Calculated properties

| Compound | System | Method | Remark | Result |
|---|---|---|---|---|
| antiferrodistortive strontium titanate | Al substitutional on Ti, charge 0, spin 1/2, about C1 symmetry, nucleus: Sr with 12 O at 2.65 to 2.86 Å, 2.79 Å from the atom with the most spin, mean of 2 alike | DD-PBE0 on HSE06 geometries | this charge is never the stable one; some of the distortion may be the host's own | ⁸⁷Sr quadrupolar coupling constant CQ 7.63 MHz; N↑ − N↓ in the atom's Voronoi cell -0.002 electrons |
| amorphous Ga2O3 | Ga atom (bonded to 6 O at 1.90 to 2.09 Å) (the higher in coupling of 2 such), defect-free, quenched sample 1 | HSE06 on r²SCAN geometries | such values missed their lab check; a learned potential made the glass | ⁷¹Ga C_Q 8.1 MHz |